Relaxed structures from a DFT study of P on Si's site at the Si core of the Lomer edge dislocation in SiC (F-43m)

They can include metastable forms and reference structures, such as a clean host or a free molecule. Learned potentials proposed many of the starting structures, and made any amorphous part.

The defect in the dipole's cell (C280PSi279, charge +1), relaxed in r2SCAN:
560
Lattice="15.3561 -15.482 -1.5404 15.3562 15.482 1.5401 0 0 12.3218" pbc="T T T"
Si 15.313 -13.82 0
C 13.916 -12.653 0
C 16.969 -12.725 0
Si 15.748 -9.398 0
Si 18.83 -9.444 -0.001
Si 12.738 -9.321 0
Si 9.729 -9.21 0.001
C 20.432 -8.354 0
C 14.276 -8.265 0
C 17.315 -8.307 -0.001
C 8.187 -8.196 0.001
C 11.27 -8.208 0.001
Si 6.648 -5.166 -0.001
Si 9.725 -5.162 -0.001
Si 12.734 -5.072 -0.001
Si 15.733 -4.991 0
Si 18.821 -4.949 0
Si 21.966 -4.879 0
Si 25.12 -4.879 0
C 8.181 -4.17 -0.004
C 11.192 -4.055 -0.002
C 5.187 -4.049 -0.007
C 14.162 -3.907 0
C 17.214 -3.861 0
C 20.339 -3.791 0
C 26.748 -3.791 0
C 23.543 -3.693 0
Si 7.046 -1.025 0.002
Si 9.343 -1.036 0.006
Si 4.174 -0.676 0.004
Si 12.201 -0.675 0.002
Si 1.122 -0.583 0.001
Si 15.252 -0.583 0.001
Si 18.356 -0.516 0
Si 28.731 -0.517 0
Si 21.551 -0.365 0
Si 25.536 -0.366 0
C 15.067 -14.906 1.54
Si 14.073 -11.565 1.54
Si 17.123 -11.632 1.54
C 18.761 -10.563 1.54
C 15.664 -10.49 1.54
C 12.677 -10.374 1.541
Si 8.187 -7.185 1.54
Si 11.271 -7.187 1.54
Si 14.287 -7.197 1.54
Si 17.327 -7.195 1.54
Si 20.435 -7.203 1.54
Si 23.543 -7.206 1.54
C 6.641 -6.174 1.54
C 9.731 -6.172 1.539
C 12.775 -6.117 1.54
C 15.788 -6.084 1.54
C 18.867 -6.076 1.54
C 21.988 -6.036 1.54
Si 8.189 -3.173 1.541
Si 5.249 -3.014 1.54
Si 11.127 -3.016 1.541
Si 14.043 -2.822 1.541
Si 17.098 -2.759 1.54
Si 20.257 -2.667 1.54
Si 26.83 -2.667 1.54
Si 23.543 -2.537 1.54
C 6.772 -2.048 1.53
C 9.604 -2.048 1.539
C 3.93 -1.758 1.54
C 12.445 -1.758 1.54
C 15.464 -1.671 1.54
C 18.559 -1.612 1.54
C 28.528 -1.612 1.54
C 21.771 -1.481 1.54
C 25.316 -1.481 1.54
Si 6.239 1.441 1.544
Si 10.142 1.439 1.543
Si 3.047 1.599 1.541
Si 13.329 1.599 1.541
Si 16.419 1.662 1.541
Si 19.439 1.757 1.541
Si 27.648 1.757 1.54
Si 22.255 2.084 1.54
Si 24.832 2.084 1.54
C 8.186 2.409 1.541
C 4.782 2.654 1.539
C 11.594 2.656 1.54
C 14.763 2.758 1.541
C 17.815 2.83 1.541
C 20.701 3.047 1.541
C 26.386 3.047 1.54
C 23.544 3.321 1.54
Si 6.622 5.948 1.541
Si 9.752 5.948 1.541
Si 12.903 6.04 1.54
Si 15.984 6.085 1.541
Si 18.993 6.16 1.541
Si 22.002 6.271 1.541
C 8.187 7.111 1.54
C 11.299 7.129 1.54
C 14.417 7.177 1.54
C 17.456 7.218 1.541
C 20.461 7.274 1.541
Si 18.998 10.412 1.538
Si 12.909 10.533 1.54
Si 15.998 10.491 1.541
C 14.517 11.621 1.54
C 17.569 11.576 1.541
Si 15.313 -13.821 3.08
C 13.916 -12.653 3.08
C 16.969 -12.725 3.08
Si 15.748 -9.398 3.081
Si 18.83 -9.444 3.081
Si 12.737 -9.32 3.081
Si 9.729 -9.209 3.081
C 20.432 -8.354 3.081
C 14.276 -8.264 3.081
C 17.315 -8.307 3.081
C 8.187 -8.194 3.081
C 11.268 -8.205 3.081
Si 6.649 -5.162 3.081
Si 9.726 -5.161 3.081
Si 12.736 -5.072 3.081
Si 15.733 -4.99 3.08
Si 18.821 -4.949 3.08
Si 21.966 -4.879 3.08
Si 25.12 -4.879 3.08
C 8.186 -4.173 3.08
C 5.181 -4.055 3.081
C 11.196 -4.057 3.08
C 14.164 -3.907 3.081
C 17.215 -3.861 3.08
C 20.339 -3.791 3.08
C 26.748 -3.791 3.08
C 23.543 -3.693 3.08
Si 7.039 -1.035 3.08
Si 9.339 -1.038 3.08
Si 4.175 -0.675 3.08
Si 12.201 -0.676 3.081
Si 1.122 -0.583 3.081
Si 15.253 -0.583 3.081
Si 18.356 -0.517 3.081
Si 28.731 -0.517 3.08
Si 21.551 -0.366 3.08
Si 25.536 -0.366 3.08
C 5.898 0.377 3.08
C 10.477 0.378 3.081
C 2.799 0.515 3.08
C 13.577 0.516 3.081
C 16.665 0.576 3.081
C 19.761 0.672 3.081
C 27.326 0.672 3.08
C 22.725 1.067 3.08
C 24.362 1.067 3.08
Si 8.188 3.582 3.08
Si 4.908 3.763 3.08
Si 11.468 3.764 3.081
Si 14.609 3.851 3.081
Si 17.658 3.917 3.081
Si 20.609 4.098 3.081
Si 26.478 4.098 3.081
Si 23.544 4.285 3.081
C 6.597 4.783 3.08
C 9.778 4.783 3.081
C 12.971 4.922 3.081
C 16.068 4.994 3.081
C 19.054 5.108 3.081
C 22.013 5.268 3.081
C 25.074 5.269 3.081
Si 11.296 8.279 3.08
Si 14.406 8.289 3.081
Si 17.445 8.287 3.08
Si 20.459 8.294 3.08
C 9.743 9.446 3.08
C 12.864 9.407 3.081
C 15.945 9.4 3.081
C 18.958 9.369 3.079
Si 14.633 12.722 3.081
Si 17.687 12.66 3.081
C 16.267 13.812 3.08
C 15.067 -14.906 4.621
Si 14.074 -11.565 4.62
Si 17.124 -11.633 4.621
C 18.764 -10.567 4.624
C 15.666 -10.491 4.621
C 12.677 -10.375 4.62
Si 8.187 -7.185 4.621
Si 11.271 -7.187 4.621
Si 14.287 -7.196 4.621
Si 17.326 -7.194 4.621
Si 20.435 -7.203 4.621
Si 23.543 -7.206 4.62
C 6.641 -6.174 4.621
C 9.731 -6.172 4.622
C 12.775 -6.117 4.622
C 15.787 -6.083 4.621
C 18.867 -6.076 4.621
C 21.988 -6.036 4.621
Si 8.189 -3.173 4.62
Si 5.249 -3.014 4.621
Si 11.127 -3.016 4.62
Si 14.043 -2.822 4.62
Si 17.098 -2.759 4.621
Si 20.257 -2.667 4.621
Si 26.83 -2.667 4.621
Si 23.543 -2.537 4.621
C 6.772 -2.048 4.631
C 9.604 -2.048 4.621
C 3.93 -1.758 4.621
C 12.445 -1.758 4.621
C 15.464 -1.671 4.621
C 18.559 -1.612 4.621
C 28.528 -1.612 4.621
C 21.771 -1.481 4.621
C 25.316 -1.481 4.621
Si 6.239 1.441 4.616
Si 10.142 1.439 4.618
Si 3.047 1.599 4.62
Si 13.329 1.599 4.62
Si 16.419 1.661 4.621
Si 19.439 1.757 4.621
Si 27.648 1.757 4.621
Si 22.255 2.084 4.621
Si 24.832 2.084 4.621
C 8.186 2.409 4.62
C 4.782 2.654 4.621
C 11.595 2.656 4.621
C 14.763 2.758 4.621
C 17.815 2.829 4.621
C 20.701 3.047 4.621
C 26.386 3.047 4.621
C 23.544 3.321 4.621
Si 6.622 5.948 4.62
Si 9.752 5.948 4.62
Si 12.903 6.04 4.621
Si 15.985 6.086 4.621
Si 18.994 6.162 4.621
Si 22.002 6.272 4.621
C 8.187 7.111 4.621
C 11.299 7.129 4.621
C 14.418 7.178 4.621
C 17.457 7.22 4.621
C 20.462 7.276 4.621
Si 18.997 10.412 4.621
Si 12.909 10.533 4.621
Si 15.998 10.493 4.621
C 14.516 11.621 4.621
C 17.568 11.576 4.621
Si 15.315 -13.821 6.16
C 13.918 -12.653 6.161
C 16.974 -12.727 6.161
Si 15.749 -9.398 6.161
Si 18.83 -9.444 6.161
Si 12.738 -9.321 6.161
Si 9.729 -9.21 6.161
C 20.433 -8.354 6.161
C 14.277 -8.265 6.161
C 17.315 -8.307 6.161
C 8.187 -8.196 6.16
C 11.27 -8.208 6.16
Si 6.648 -5.166 6.162
Si 9.725 -5.162 6.162
Si 12.734 -5.072 6.162
Si 15.733 -4.99 6.161
Si 18.821 -4.949 6.161
Si 21.966 -4.879 6.161
Si 25.12 -4.879 6.161
C 8.181 -4.169 6.165
C 11.192 -4.055 6.163
C 5.187 -4.049 6.168
C 14.162 -3.906 6.161
C 17.214 -3.861 6.161
C 20.339 -3.791 6.161
C 26.748 -3.791 6.161
C 23.543 -3.693 6.161
Si 7.047 -1.024 6.159
Si 9.343 -1.036 6.155
Si 4.174 -0.676 6.157
Si 12.201 -0.675 6.159
Si 1.122 -0.583 6.16
Si 15.252 -0.583 6.16
Si 18.356 -0.516 6.161
Si 28.731 -0.517 6.161
Si 21.551 -0.366 6.161
Si 25.536 -0.366 6.161
C 5.902 0.378 6.162
C 10.476 0.379 6.161
C 2.8 0.515 6.161
C 13.575 0.516 6.161
C 16.664 0.576 6.161
C 19.761 0.672 6.161
C 27.327 0.672 6.161
C 22.725 1.067 6.161
C 24.362 1.067 6.161
Si 8.187 3.585 6.156
Si 4.913 3.758 6.162
Si 11.467 3.763 6.16
Si 14.608 3.851 6.161
Si 17.658 3.917 6.161
Si 20.609 4.098 6.161
Si 26.479 4.098 6.161
Si 23.544 4.285 6.161
C 6.598 4.783 6.161
C 9.777 4.783 6.161
C 12.97 4.921 6.161
C 16.067 4.993 6.161
C 19.054 5.107 6.161
C 22.013 5.268 6.161
C 25.074 5.268 6.16
Si 11.295 8.279 6.161
Si 14.406 8.289 6.161
Si 17.445 8.287 6.162
Si 20.459 8.294 6.161
C 9.743 9.446 6.161
C 12.864 9.407 6.161
C 15.945 9.4 6.161
C 18.958 9.369 6.163
Si 14.633 12.722 6.161
Si 17.688 12.66 6.16
C 16.267 13.812 6.161
C 15.071 -14.906 7.701
Si 14.075 -11.565 7.701
Si 17.126 -11.632 7.701
C 18.765 -10.565 7.701
C 15.667 -10.491 7.701
C 12.678 -10.375 7.701
Si 8.188 -7.189 7.701
Si 11.274 -7.19 7.7
Si 14.288 -7.197 7.701
Si 17.327 -7.194 7.701
Si 20.436 -7.203 7.701
Si 23.543 -7.205 7.701
C 6.641 -6.179 7.7
C 9.733 -6.178 7.7
C 12.776 -6.118 7.701
C 15.787 -6.083 7.701
C 18.867 -6.076 7.701
C 21.988 -6.036 7.701
Si 8.195 -3.19 7.707
Si 5.241 -3.02 7.71
Si 11.125 -3.018 7.703
Si 14.042 -2.824 7.701
Si 17.097 -2.76 7.701
Si 20.256 -2.667 7.701
Si 26.83 -2.667 7.701
Si 23.543 -2.537 7.701
C 9.591 -2.044 7.706
C 3.932 -1.76 7.699
C 12.44 -1.758 7.7
C 15.461 -1.67 7.701
C 18.558 -1.612 7.701
C 28.529 -1.612 7.701
C 21.771 -1.481 7.701
C 25.316 -1.481 7.701
Si 6.264 1.443 7.686
Si 10.132 1.444 7.694
Si 3.051 1.597 7.699
Si 13.325 1.6 7.7
Si 16.417 1.662 7.701
Si 19.438 1.757 7.701
Si 27.649 1.757 7.701
Si 22.255 2.084 7.701
Si 24.833 2.084 7.701
C 8.185 2.408 7.698
C 4.794 2.641 7.71
C 11.589 2.655 7.702
C 14.76 2.757 7.702
C 17.814 2.829 7.701
C 20.701 3.047 7.701
C 26.387 3.047 7.701
C 23.544 3.321 7.701
Si 6.623 5.949 7.701
Si 9.752 5.948 7.701
Si 12.902 6.04 7.701
Si 15.984 6.085 7.701
Si 18.993 6.16 7.701
Si 22.002 6.271 7.701
C 8.187 7.111 7.701
C 11.298 7.128 7.701
C 14.417 7.177 7.701
C 17.456 7.218 7.701
C 20.461 7.274 7.7
Si 18.998 10.412 7.704
Si 12.909 10.533 7.701
Si 15.998 10.491 7.701
C 14.517 11.621 7.701
C 17.569 11.576 7.701
C 6.78 -2.027 7.752
Si 15.315 -13.821 9.242
C 13.918 -12.653 9.241
C 16.974 -12.727 9.24
Si 15.749 -9.398 9.241
Si 18.83 -9.444 9.241
Si 12.738 -9.321 9.241
Si 9.73 -9.211 9.241
C 20.433 -8.354 9.241
C 14.277 -8.265 9.241
C 17.315 -8.307 9.241
C 8.187 -8.197 9.241
C 11.27 -8.208 9.241
Si 6.647 -5.174 9.241
Si 9.73 -5.172 9.241
Si 12.736 -5.074 9.241
Si 15.733 -4.991 9.241
Si 18.821 -4.949 9.241
Si 21.966 -4.879 9.241
Si 25.12 -4.879 9.241
C 8.187 -4.185 9.241
C 5.181 -4.062 9.242
C 11.193 -4.058 9.242
C 14.162 -3.906 9.241
C 17.214 -3.861 9.241
C 20.339 -3.791 9.241
C 26.748 -3.791 9.241
C 23.543 -3.693 9.241
P 7.05 -1.058 9.242
Si 9.354 -1.061 9.241
Si 4.16 -0.696 9.241
Si 12.201 -0.684 9.242
Si 1.122 -0.586 9.241
Si 15.249 -0.584 9.241
Si 18.355 -0.517 9.241
Si 28.732 -0.517 9.241
Si 21.55 -0.366 9.241
Si 25.536 -0.366 9.241
C 5.956 0.329 9.241
C 10.432 0.385 9.242
C 2.812 0.517 9.241
C 13.564 0.519 9.242
C 16.66 0.577 9.242
C 19.759 0.672 9.241
C 27.328 0.672 9.241
C 22.725 1.067 9.241
C 24.362 1.067 9.241
Si 8.187 3.585 9.241
Si 4.914 3.762 9.241
Si 11.466 3.764 9.242
Si 14.607 3.851 9.242
Si 17.657 3.917 9.241
Si 20.608 4.098 9.241
Si 26.479 4.098 9.241
Si 23.544 4.285 9.241
C 6.599 4.783 9.241
C 9.776 4.782 9.242
C 12.969 4.921 9.241
C 16.066 4.993 9.241
C 19.053 5.107 9.241
C 22.013 5.268 9.241
C 25.074 5.268 9.241
Si 11.295 8.279 9.241
Si 14.405 8.288 9.241
Si 17.443 8.284 9.241
Si 20.457 8.29 9.241
C 9.742 9.446 9.241
C 12.864 9.406 9.241
C 15.944 9.399 9.241
C 18.955 9.364 9.241
Si 14.632 12.722 9.241
Si 17.684 12.655 9.24
C 16.268 13.811 9.241
C 6.78 -2.027 10.731
C 15.067 -14.906 10.781
Si 14.074 -11.565 10.782
Si 17.124 -11.633 10.781
C 18.765 -10.567 10.778
C 15.666 -10.491 10.781
C 12.678 -10.375 10.782
Si 8.188 -7.189 10.782
Si 11.274 -7.19 10.782
Si 14.288 -7.197 10.782
Si 17.326 -7.194 10.781
Si 20.435 -7.203 10.782
Si 23.543 -7.206 10.782
C 6.641 -6.179 10.783
C 9.733 -6.178 10.783
C 12.776 -6.118 10.782
C 15.787 -6.083 10.781
C 18.867 -6.076 10.781
C 21.988 -6.036 10.781
Si 8.196 -3.19 10.776
Si 5.241 -3.02 10.773
Si 11.125 -3.018 10.78
Si 14.042 -2.824 10.782
Si 17.097 -2.76 10.782
Si 20.256 -2.667 10.782
Si 26.83 -2.667 10.781
Si 23.543 -2.537 10.782
C 9.591 -2.044 10.777
C 3.932 -1.76 10.783
C 12.44 -1.758 10.783
C 15.461 -1.67 10.782
C 18.558 -1.612 10.782
C 28.529 -1.612 10.781
C 21.771 -1.481 10.782
C 25.316 -1.481 10.781
Si 6.264 1.443 10.796
Si 10.132 1.444 10.789
Si 3.051 1.597 10.783
Si 13.325 1.6 10.784
Si 16.417 1.662 10.782
Si 19.438 1.757 10.782
Si 27.649 1.757 10.782
Si 22.255 2.084 10.782
Si 24.833 2.084 10.781
C 8.185 2.408 10.785
C 4.794 2.641 10.772
C 11.589 2.655 10.781
C 14.76 2.757 10.782
C 17.814 2.829 10.782
C 20.7 3.047 10.782
C 26.387 3.047 10.781
C 23.544 3.321 10.782
Si 6.623 5.949 10.782
Si 9.752 5.948 10.782
Si 12.902 6.04 10.782
Si 15.983 6.085 10.782
Si 18.993 6.16 10.782
Si 22.002 6.271 10.782
C 8.187 7.111 10.782
C 11.298 7.128 10.782
C 14.417 7.177 10.782
C 17.455 7.218 10.782
C 20.461 7.273 10.782
Si 18.992 10.405 10.782
Si 12.909 10.533 10.782
Si 15.996 10.49 10.782
C 14.516 11.621 10.782
C 17.568 11.575 10.782
C 5.902 0.378 12.32
C 10.476 0.379 12.322
C 2.8 0.515 12.322
C 13.575 0.517 12.322
C 16.664 0.576 12.322
C 19.761 0.672 12.322
C 27.327 0.672 12.322
C 22.725 1.068 12.322
C 24.362 1.068 12.322
Si 8.187 3.585 12.327
Si 4.913 3.758 12.32
Si 11.467 3.763 12.323
Si 14.608 3.851 12.322
Si 17.657 3.917 12.322
Si 20.609 4.098 12.322
Si 26.479 4.098 12.322
Si 23.544 4.285 12.322
C 6.598 4.783 12.322
C 9.777 4.783 12.322
C 12.97 4.921 12.322
C 16.067 4.993 12.322
C 19.054 5.107 12.322
C 22.013 5.268 12.322
C 25.074 5.268 12.322
Si 11.295 8.279 12.322
Si 14.405 8.288 12.322
Si 17.443 8.284 12.322
Si 20.458 8.29 12.322
C 9.742 9.446 12.322
C 12.864 9.406 12.322
C 15.944 9.399 12.322
C 18.955 9.364 12.322
Si 14.632 12.722 12.322
Si 17.684 12.655 12.323
C 16.268 13.811 12.322
